Simulation summary

TiSiN2O (Cc) / HSE06+D3(BJ) / computed minimum direct band gap 3.812 eV